Computed values

r2SCAN predicts that MnNi2Te3 (C2/m) has a 3d orbital population per Ni atom (occupied states) of 8.9, a normalized first moment of the occupied Ni 3d projected density of states about E_F of -1.88 eV, a 3d orbital population per Mn atom (occupied states) of 5.5, a normalized first moment of the occupied Mn 3d projected density of states about E_F of -3.22 eV, a 5s orbital population per Te atom (occupied states) of 1.8 and a normalized first moment of the occupied Te 5s projected density of states about E_F of -11.79 eV.
r2SCAN predicts that MgSi16O32 (P2/m) has a 3p orbital population per Si atom (occupied states) of 0.9, a VBM-referenced center of mass of the occupied Si 3p partial DOS of -8.33 eV, a 2p orbital population per O atom (occupied states) of 5.0 and a VBM-referenced center of mass of the occupied O 2p partial DOS of -6.34 eV.